Calculated properties

When the (001) LaMnSi₂ surface (Cmcm, no. 63) (8.0 Å slab) is calculated with r2SCAN+rVV10 (remark: doubtful), the WF is 3.7 eV.